Computed values

Crystal, Space group, Functional, ⟨d⟩ from the B site to its 6 NNs [Å]
monoclinic VTiTa2B4, P2/m, PBEsol, 2.236